DFT results

According to HSE06-D3(BJ)//r2SCAN+rVV10, the etch step (*O)3Si(NH2) + HF(g) + HF(g) → (*O)3SiF + HF(g) + NH3(g) (HF replacing NH2, with a second HF as the proton's relay) on (101) face of α-cristobalite SiO2 carrying 4.9 NH2 per nm² (lateral cell size: 1.63 nm²) (remark: r2SCAN+rVV10 missed its lab check on barriers; the surface is metastable, as it has a lower form) has an activation barrier (from the adsorbed state) of 0.69 eV, a transition-state energy (relative to the separated reactants) of -0.71 eV, a reverse barrier (from the adsorbed products) of 0.71 eV and an overall barrier (largest rise from any state to a later one, desorption included) of 0.80 eV.